DFT results

| compound | symmetry | case | functional | remark | ΔE_sub [eV] |
|---|---|---|---|---|---|
| L12 Ni3Ge | - | palladium-for-germanium substitution (Pd_Ge), 1 in 8 | DFT-LDA | doubtful: it includes the strain energy of another functional's geometry | 2.27 |
| Mg4IrRhGe2 | P-6m2 | Si substituting for Ge (next to 3 Ir), 1 in 8 | rev-vdW-DF2 | doubtful: it includes the strain energy of another functional's geometry | -0.42 |
| Mg14InGa | No. 123 | lithium-for-gallium substitution (Li_Ga), 1 in 4 | PET-OMAD-S (machine-learned potential) | - | 0.20 |
| SiC | No. 156 | oxygen-for-carbon substitution (O_C) (site 1 of 5), 1 in 35 | r2SCAN meta-GGA | - | 0.26 |